{"formula": "La6Rh2CoPt", "sg": "R3, #146", "case": "Pd_{Rh} (next to 1 Co and 6 La), 1 in 8", "xc": "PBEsol", "substitution energy E_sub [eV]": 0.08}